Computed values

crystal	method	remark	binding energy of the free neutral atom to the sheet (positive if bound) [eV]
isolated iodine adatom on an unsupported 2H-MoS2 monolayer	rev-vdW-DF2	not checked against measurements	0.65
an adatom of Si on free-standing monolayer 2H-WSe2	rev-vdW-DF2	not checked against measurements	1.20
atomic gold adsorbed on suspended monolayer 2H-WS2 subjected to 4% equibiaxial tension	r2SCAN+rVV10	not checked against measurements	0.98